Computed values

Within DFT (PBE), Sc₂MgNi₂ intermetallic (space group P4/mbm) is found to have a magnetic moment of 0.00 Bohr magnetons per atom. Within r2SCAN meta-GGA, KNb3Se6 (space group P6322) is found to have a magnetic moment of 0.00 Bohr magnetons per atom. CsBiSI₂ (space group P2₁/m) was studied in r2SCAN meta-GGA, where its magnetic moment equals 0.00 Bohr magnetons per atom. Within HSEsol, defect chalcopyrite HgAl₂Te₄ is found to have a magnetic moment of 0.00 Bohr magnetons per atom. Within HSE06 hybrid DFT, Li₅AlS₄ (lithium aluminum sulfide) (space group Pm) is found to have a magnetic moment of 0.00 Bohr magnetons per atom. EuThB₄C₄ (space group P4/m) was studied in r2SCAN meta-GGA, where its magnetic moment equals 0.00 Bohr magnetons per atom. LaMg₂Ni₇B₂ (lanthanum magnesium nickel boride) (space group R3̄m) was studied in r2SCAN meta-GGA, where its magnetic moment equals 0.00 Bohr magnetons per atom. Cs₂TlSrBr₅ (cesium thallium strontium bromide) (space group Cmc2₁) was studied in r2SCAN+rVV10, where its magnetic moment equals 0.00 Bohr magnetons per atom. Cs₂SrAuBi intermetallic (space group P4/nmm) was studied in DFT (PBE), where its magnetic moment equals 0.00 Bohr magnetons per atom. Within r2SCAN meta-GGA, PaPtSi (space group P3m1) is found to have a magnetic moment of 0.00 Bohr magnetons per atom. ilmenite-type MgSnO3 (space group R-3) was studied in r2SCANh, where its magnetic moment equals 0.00 Bohr magnetons per atom. Within r2SCAN+rVV10, YRhTe (yttrium rhodium telluride) (space group P6₃mc) is found to have a magnetic moment of 0.00 Bohr magnetons per atom.